Calculated properties

## Si (space group Fd3̄m), primary knock-on silicon atom, PKA bonded to 4 Si, 144-atom supercell, T = 0 K, recoil about 3° off [221] and 19° from the direction to a bonded neighbor, impact parameter 0.8 Å with the Si atom 2.2 Å ahead
r²SCAN molecular dynamics results
greatest kinetic energy of any other atom (after a recoil of 6.91 eV): 3.5 eV
greatest kinetic energy of any other atom (after a recoil of 8.29 eV): 4.1 eV
greatest kinetic energy of any other atom (after a recoil of 9.95 eV): 5.0 eV
greatest kinetic energy of any other atom (after a recoil of 11.9 eV): 6.1 eV
greatest kinetic energy of any other atom (after a recoil of 14.3 eV): 7.5 eV
greatest kinetic energy of any other atom (after a recoil of 15.7 eV): 8.2 eV

## O2 Si1, primary knock-on oxygen atom, α-quartz type, PKA coordinated by 2 Si, 180-atom supercell, 0 K, recoil direction [-0.37 -0.63 1 -0.83], 23° from the direction to a bonded neighbor, impact parameter 0.6 Å with the Si atom 1.5 Å ahead
r²SCAN molecular dynamics results
greatest kinetic energy of any other atom (after a recoil of 32.6 eV): 14.5 eV
greatest kinetic energy of any other atom (after a recoil of 35.7 eV): 15.9 eV
greatest kinetic energy of any other atom (after a recoil of 39.1 eV): 17.3 eV
greatest kinetic energy of any other atom (after a recoil of 42.8 eV): 18.7 eV

## N4 Si3, primary knock-on nitrogen atom, β-phase Si₃N₄, primary knock-on atom off the C3 axes, 3-fold coordinated by Si, 182-atom simulation cell at 0 K, launched in the [-0.17 0.03 0.14 1] direction, 56° from head-on with a bonded neighbour, aimed to miss the Si atom 1.0 Å ahead by 1.4 Å
r²SCAN molecular dynamics results
greatest kinetic energy of any other atom (after a recoil of 11.9 eV): 1.5 eV
greatest kinetic energy of any other atom (after a recoil of 14.3 eV): 1.8 eV
greatest kinetic energy of any other atom (after a recoil of 17.2 eV): 1.3 eV
greatest kinetic energy of any other atom (after a recoil of 18.8 eV): 1.6 eV
greatest kinetic energy of any other atom (after a recoil of 20.6 eV): 1.2 eV

## Al2 O3, primary knock-on aluminum atom, corundum lattice, primary knock-on atom with 6 bonds to O, 190-atom simulation cell at 0 K, initial velocity along [0.05 0.95 -1 -0.04], 38° off the direction of a bond partner, impact parameter 0.8 Å for the O atom 4.3 Å ahead
r²SCAN molecular dynamics results
greatest kinetic energy of any other atom (after a recoil of 11.9 eV): 1.9 eV
greatest kinetic energy of any other atom (after a recoil of 14.3 eV): 2.2 eV
greatest kinetic energy of any other atom (after a recoil of 15.7 eV): 2.5 eV
greatest kinetic energy of any other atom (after a recoil of 17.2 eV): 2.7 eV